Calculated properties

| compound | symmetry | theory | formation enthalpy [eV per atom] |
|---|---|---|---|
| Ni2TiAl | Fm-3m, No. 225 | PET-OMat-S (machine-learned potential) | -0.63 |